Cl/Ru(0001) at a coverage of 1.3 atoms/nm², recoil ejection of RuCl from the surface, kick along the outward normal to the group fragment of 1 Ru and 1 Cl as a whole with ligands that it shared with its neighbours, which has 9 Ru-Ru and 2 Cl-Ru bonds to the surface and whose Ru lies 1.95 Å below the highest atom, 0.76 nm² cell at 0 K, one trajectory after a recoil of 8.844 eV / r2SCAN molecular dynamics / greatest force pulling the fragment of 1 Ru and 1 Cl back: 3.26 eV/Å / rise of the fragment of 1 Ru and 1 Cl at the greatest force: 0.54 Å / angle of its flight from the normal (as the fragment of 1 Ru and 1 Cl comes clear): 73 degrees / kinetic energy of its lateral motion (as the fragment of 1 Ru and 1 Cl comes clear): 0.01 eV / kinetic energy of its rotation and vibration (as the fragment of 1 Ru and 1 Cl comes clear): 0.16 eV / kinetic energy of the slab (as the fragment of 1 Ru and 1 Cl comes clear): 0.18 eV
Ge(100)(2×1) with two H atoms per dimer (one on each Ge), etch step (*Ge)2(*GeH)Ge(OCH3) + HF(g) → (*Ge)2GeF(OCH3) + *GeH2 (HF breaking the Ge-Ge dimer bond), A_cell = 1.28 nm² / transition-state theory on rev-vdW-DF2//r2SCAN+rVV10 (remark: r2SCAN+rVV10 missed its lab check on barriers) / log10 of the forward rate per vacant site (s⁻¹) from the gas at a reactant partial pressure of 1 Torr and 25 °C: -9.9 / log10 of the forward rate per vacant site (s⁻¹) from the gas at a reactant partial pressure of 1 Torr and 250 °C: -4.2 / log10 of the forward rate per vacant site (s⁻¹) from the gas at a reactant partial pressure of 1 Torr and 600 °C: -1.1 / log10 of the rate constant in s⁻¹ for reaction from the adsorbed state at 25 °C: -8.9 / log10 of the rate constant in s⁻¹ for reaction from the adsorbed state at 250 °C: 0.5 / log10 of the rate constant in s⁻¹ for reaction from the adsorbed state at 600 °C: 5.6
inverse spinel zinc orthostannate (#91), scandium atom occupying a tin lattice site (Sc_Sn) / DD-RSH-CAM (remark: less sure for a partly filled d or f shell; the host's gap may be too wide; this method missed its lab check) / charge-state transition level (+/-) referenced to the VBM: 2.00 eV / charge-state transition level (+/-) under the CBM: 2.77 eV
OH-terminated α-cristobalite SiO₂(101) with 4.9 single Si-OH groups per nm², band of the O-H stretch of weakly hydrogen-bonded OH bonded to Si (the higher in wavenumber of 2 such; 2 modes per cell) at the reacting site before the step O-H* + Hf(MeCp)2Me(OMe) → O-Hf(MeCp)2Me* + MeOH, 1.6 nm² per periodic cell / PBEsol / mean bond distance of the stretching bonds: 0.979 Å
copper (#225), cleavage through a sheet of Mn on Cu sites in the (111) plane, manganese sheet concentration 9.04/nm², equivalent to 1 in every 2 primitive planar cells, neutral supercell, split at an interlayer distance of 2.06 Å / r²SCAN / rigid decohesion energy at an opening of 0.25 Å: 0.276 J m-2 / rigid decohesion energy at an opening of 0.45 Å: 0.691 J m-2 / rigid decohesion energy at an opening of 0.49 Å: 0.780 J m-2 / rigid decohesion energy at an opening of 0.65 Å: 1.130 J m-2 / rigid decohesion energy at an opening of 0.9 Å: 1.622 J m-2 / rigid decohesion energy at an opening of 1.4 Å: 2.327 J m-2
fluorinated (1̄11) surface of monoclinic HfO₂ with 18.3 fluorine atoms per square nanometer, one impact of a neutral 25 eV Ar atom, incident along the normal, on a line that passes 1.88 Å from F 1.8 Å above the top and 1.18 Å from F 1.2 Å above the top, slab at 0 K, at the moment of the greatest force on the projectile / r2SCAN+rVV10 on r2SCAN geometries (remark: not checked against measurements; one trajectory, not a mean) / potential energy V (zero for the slab at rest with the projectile far away): 7.44 eV
ruthenium(IV) oxide (#136), Pᵢ diffusion, direction of minimum diffusion coefficient: [001] / r2SCAN + harmonic transition-state theory (remark: not checked against measurements; run without spin, though r2SCAN would give the crystal moments; one saddle of the network is mostly a move of host atoms, with an assumed prefactor; a lower path may have been missed; most of the impurity would be trapped at vacancies, so a measured diffusivity would be lower) / common logarithm of the diffusion constant in m² s⁻¹ at 100 °C: -31.1 / common logarithm of the diffusion constant in m² s⁻¹ at 400 °C: -20.5 / common logarithm of the diffusion constant in m² s⁻¹ at 800 °C: -15.6 / Arrhenius activation energy Ea of diffusion at 400 °C: 1.76 eV / log₁₀ of the diffusivity prefactor in m²/s at 400 °C: -7.3
MgO (Fm-3m), N on O's site next to N on O's site, charge +3, spin 1/2, about C2v symmetry, nucleus: Mg with 4 O at 1.89 to 2.11 Å and 2 N at 1.98 to 2.54 Å, 2.54 Å from the atom with the most spin, mean of 2 alike / HSE06 / CQ(²⁵Mg): -5.96 MHz / quadrupole asymmetry parameter: 0.56 / Voronoi atomic spin population ρ: 0.025 electrons / s-orbital spin population in the atom's PAW sphere: 0.005 electrons / p-orbital spin population in the atom's PAW sphere: 0.007 electrons / atomic d spin population ρd (PAW sphere): 0.005 electrons
wurtzite gallium nitride, complex formed by a scandium atom occupying a gallium lattice site and interstitial nitrogen (Sc_Ga–Nᵢ), total magnetic moment 1 μB for q = +2 and 2 μB for q = +1 / HISS / generalised configuration coordinate offset ΔQ between the +2 and +1 charge states: 3.45 amu^½ Å / largest single-atom relaxation between charge states +2 and +1: 0.53 Å
amorphous phase of WO₃, reaction W-O + HCl → W-Cl + H-O of one molecule with one W-O bond, at one 1.7 Å bond picked for a low transition state, with the attacked W bonded to 4 O, and the leaving O to 1 W / rev-vdW-DF2 on r2SCAN+rVV10 geometries (remark: the same calculation in r2SCAN+rVV10 missed its lab check on reaction energies; a learned potential made the glass; other bonds change too; its cells are open ones, with large voids; the search is unsure in glasses with a metal; the molecule splits at another bond first; the attacked bond doesn't fully break) / reaction energy ΔE referenced to the isolated molecule and the bare glass, negative if favorable: -1.02 eV
wurtzite aluminum nitride, complex formed by a magnesium atom occupying an aluminum lattice site and a scandium atom occupying an aluminum lattice site (Mg_Al–Sc_Al), charge 0, spin 1/2, about Cs symmetry, nucleus: Al with 4 N at 1.87 to 1.90 Å, 1.9 Å from the atom with the most spin / DD-PBE0 on HSE06 geometries / aluminum-27 nuclear quadrupole coupling eQV_zz/h: 5.44 MHz / Voronoi atomic spin population ρ: -0.006 electrons
ZrC (Fm-3m), dissolved Zn, rich limits set by the pure elements or spontaneous vacancies, ignoring other compounds / optB86b-vdW on r2SCAN geometries (remark: the same calculation in r2SCAN missed its lab check; this route is in doubt) / activation energy for Zr-vacancy-mediated diffusion at equilibrium under Zr-rich conditions, referenced to the most stable site: 12.88 eV / equilibrium activation energy Q for diffusion via Zr vacancies in the C-rich limit, measured from its lowest-energy site: 9.32 eV
HfZrO4 (Pc), Y on Zr's site, polar orthorhombic phase, Hf and Zr in alternate (001) planes, charge 0, spin 1/2, about C1 symmetry, nucleus: O with 2 Hf at 2.08 to 2.12 Å and 1 Zr at 2.21 Å, 2.71 Å from the atom with the most spin / HSE06 (remark: a lower, rearranged state exists) / p-orbital spin population in the atom's PAW sphere: 0.045 electrons
InGaZnO4 (R3m) with B on 11.1% of the Ga sites (1.4×10²¹ cm⁻³), crystal with Ga and Zn in separate layers, periodic array of neutral dopants, at the undoped r2SCAN lattice, site symmetry m, no spin-orbit coupling / TASK on r2SCAN geometries (remark: not checked against measurements; another form is close in energy, and other methods may prefer it) / zone-folding-corrected conduction-band group velocity relative to the undoped band's, at the Fermi level that one electron per dopant would give: 0.97 / spectral weight of the unfolded conduction band at the level corresponding to one electron per dopant: 87 % / relative B weight in conduction-band states at the one-electron-per-dopant filling level: 0.8 % / percentage contribution of the replaced atom to the undoped conduction band, at the level it would fill to if each dopant gave one electron: 2.1 %
the gas-phase protolysis Ru(C2H5)Cp(CO)2 + CH3SH → Ru(C2H5)(CH3S)(CO)2 + CpH / PBE0-D3(BJ)//ωB97X-D3(BJ) (remark: the same calculation in ωB97M-V missed its lab check on transition metals' reaction enthalpies) / heat of reaction ΔH at 298 K: 121.9 kJ mol⁻¹
elementary step H₂O* + I* ⟶ HI* + OH* on I-precovered Mo(321) at 6.3 I per nm², slab cell with a surface area of 1.11 nm² / harmonic transition-state theory on r2SCAN+rVV10//rev-vdW-DF2 (remark: the same calculation in rev-vdW-DF2 missed its lab check on clean surfaces' barriers) / log10 of the site-normalized forward rate constant in s⁻¹ at unit coverages, 200 °C: -3.6 / log10 of the site-normalized forward rate constant in s⁻¹ at unit coverages, 300 °C: -0.9 / log10 of the site-normalized forward rate constant in s⁻¹ at unit coverages, 400 °C: 1.0
restructured bare β-Si₃N₄(0001) surface, one impact of a neutral 50 eV Ar atom, at 55° polar incidence onto a 0 K slab, trajectory passing 0.82 Å from N 0.5 Å below the top and 1.53 Å from Si 1.9 Å below the top, depths measured from the host's highest atom, positive downward, negative above / r2SCAN molecular dynamics (remark: one trajectory, not a mean) / projectile kinetic energy Ek at time 25.9 fs: 48.49 eV / projectile kinetic energy Ek at time 30.2 fs: 43.76 eV / projectile kinetic energy Ek at time 42.1 fs: 11.40 eV / projectile kinetic energy Ek at time 43.4 fs: 8.47 eV / projectile kinetic energy Ek at time 56.7 fs: 3.35 eV / projectile kinetic energy Ek at time 87.2 fs: 4.29 eV
rhombohedral (R3m) InGaZnO₄ in which 1.56% of the O is replaced by Br ([Br] = 7.7×10²⁰ cm⁻³), Ga and Zn on distinct layers, neutral supercell dopants, site coordinated by 1 Ga + 3 Zn, host r2SCAN lattice constants, SOC neglected / LAK on r2SCAN geometries (remark: the same calculation in HSE06 missed its lab check) / computed host band gap change from the same number of free electrons alone (jellium countercharge, no dopant atoms): 0.010 eV / increase in the absorption threshold energy on adding the same number of electrons to the undoped host in jellium: 0.990 eV / optical mass m_opt with the donors replaced by host atoms and jellium at the same free-electron count: 0.393 m_0 / unscreened Drude plasma energy with the dopants replaced by jellium at the same free-electron density: 1.64 eV
4H-silicon carbide, complex formed by a magnesium atom occupying a silicon lattice site and fluorine at an interstitial site (Mg_Si–Fᵢ), 4H polytype, charge 0, Cs symmetry, local vibrational mode: the highest of 6, mostly of atoms other than the defect's F and Mg / PBEsol at r2SCAN's lattice (remark: may lie within the host's longitudinal optical band) / ω_harm: 953 cm-1
Ga-Zn-O in the amorphous phase (Ga:Zn at. ratio 1:1), Zn atom (bonded to 4 O; 3.67 Å from the defect) at interstitial H (charge -1; as H on metal; nearest metals Zn at 1.7 Å, Zn at 1.7 Å, Zn at 3.2 Å, Ga at 3.3 Å and Ga at 3.3 Å) / r²SCAN (remark: not checked against measurements; a learned potential made the glass; usually not the lowest form at this charge; without the cell's charged background, about 0.2 eV higher per unit of positive charge; with the core hole its sign may differ) / initial-state ΔBE(Zn 1s) vs. the Zn mean in the defect-free film: -0.19 eV / initial-state chemical shift of the Zn 1s XPS binding energy from the same atom's defect-free value: -0.01 eV
hexagonal La2O3 (P-3m1), Al on La's site next to N on O's site, charge +2, spin 1/2, on the O site with 4 La at a mean 2.39 Å, about C1 symmetry, nucleus: La with 6 O at 2.31 to 2.70 Å and 1 N at 2.65 Å, 2.65 Å from the atom with the most spin / PBEsol on HSE06 geometries / Voronoi atomic spin population ρ: 0.004 electrons
sphalerite-type AlN with In and La occupying 12.5% and 12.5% of the cation sublattice, respectively, zero pressure, one Al₃₆In₆La₆N₄₈ SQS / r2SCAN+rVV10 / effective coordination number of Al: 3.9 / mean bond length at Al sites: 1.914 Å / effective coordination number of La: 4.0 / mean bond length at La sites: 2.332 Å / effective coordination number of In: 4.0 / mean bond length at In sites: 2.141 Å
pristine anatase TiO₂(101), ordered monolayer of the phosphonic acid C11H23O3P (R-PO(OH)2 → RPO3H* + H*, R = undec-10-enyl, H* on a surface anion), molecules packed at 2.58 per nm², 1 to a cell / rev-vdW-DF2 (remark: this kind of calculation missed its lab check) / molecular layer thickness, taken as the vertical distance from the uncoated surface's top atom to the layer's top atom, H not counted: 8.7 Å
amorphous multicomponent oxide with In, Ga and Zn cations in a mole ratio of 2:1:1, In atom (bonded to 5 O; to 6 O without the defect; 3.24 Å from the defect) at interstitial H (charge -1; as a hydroxyl; nearest metals Zn at 2.6 Å, In at 2.7 Å, In at 3.0 Å, In at 3.1 Å and In at 3.1 Å) / LAK on r2SCAN geometries (remark: such values missed their lab check, which had only other elements; a learned potential made the glass; metals trap two of the electrons, and in HSE06 such forms are almost never as stable as charge +1; includes a lasting rearrangement of the glass) / quadrupole coupling constant C_Q of ¹¹⁵In: 308 MHz